First-principles data

DD-r2SCANH predicts that Al4B6O15 (R3) has a DD-r²SCANH E_g(min. direct) − E_g(fundamental) of 0.19 eV.
DD-r2SCANH gives P4S10 (P-1) a DD-r²SCANH E_g(min. direct) − E_g(fundamental) of 0.02 eV.
DD-r2SCANH with spin-orbit coupling gives monoclinic SrInF5 (C2/c) a DD-r²SCANH E_g(min. direct) − E_g(fundamental) of 0.00 eV.
DD-r2SCANH with spin-orbit coupling predicts that pyrochlore lutetium stannate has a DD-r²SCANH E_g(min. direct) − E_g(fundamental) of 0.00 eV.
DD-r2SCANH with spin-orbit coupling predicts that Sr2LuNbO6 (P21/c) has a DD-r²SCANH E_g(min. direct) − E_g(fundamental) of 0.00 eV.
DD-r2SCANH with spin-orbit coupling predicts that orthorhombic Ca2GaSbS5 (Pnma) has a DD-r²SCANH E_g(min. direct) − E_g(fundamental) of 0.12 eV.
DD-r2SCANH gives rhombohedral lithium nitrate (R-3c) a DD-r²SCANH E_g(min. direct) − E_g(fundamental) of 0.41 eV.
DD-r2SCANH with spin-orbit coupling gives Bi2Cu4O5 (Pnna) a DD-r²SCANH E_g(min. direct) − E_g(fundamental) of 0.02 eV.
DD-r2SCANH with spin-orbit coupling predicts that orthorhombic Sr2PdO3 (Immm) has a DD-r²SCANH E_g(min. direct) − E_g(fundamental) of 0.30 eV.
DD-r2SCANH with spin-orbit coupling predicts that tetragonal Sc2ZrWO8 (I-4) has a DD-r²SCANH E_g(min. direct) − E_g(fundamental) of 0.18 eV.
DD-r2SCANH with spin-orbit coupling predicts that tetragonal CuInGeSe4 (I-4) has a DD-r²SCANH E_g(min. direct) − E_g(fundamental) of 0.00 eV.
DD-r2SCANH gives hexagonal scandium oxysulphide (P6_3/mmc) a DD-r²SCANH E_g(min. direct) − E_g(fundamental) of 0.64 eV.